Simulation summary

Task: estimate the HSE06 result for magnesium incorporated on the tin sublattice in rutile SnO₂ (charge -1, spin 1/2, about Cs symmetry, nucleus: Sn with 6 O at 2.01 to 2.08 Å, 4.66 Å from the atom with the most spin) (remark: the isotropic part lacks core polarization).
Answer: smallest-magnitude principal value of the ¹¹⁹Sn hyperfine tensor 16.7 MHz, principal ¹¹⁹Sn hyperfine coupling constant of intermediate magnitude 16.7 MHz and principal ¹¹⁹Sn hyperfine coupling constant of largest magnitude 17.7 MHz